DFT results

compound, case, method, remark, "chemical shift of the chlorine 2p3/2 binding energy relative to chlorine bonded to boron in BCl3 vapour, corrected by adding the work function of the adsorbate-free surface [eV]"
bare Pnma-NiSi(010) (shortest cell edge along b), "Cl atom (bonded to B, and to Si of the surface) of intact adsorbed BCl3, 0.89 nm⁻² coverage", PBEsol ΔSCF on r2SCAN+rVV10 geometries, "not checked against measurements; the thin slab distorts; the surface is metastable, as it has a lower form; at best metastable, as a reacted form is lower", -2.67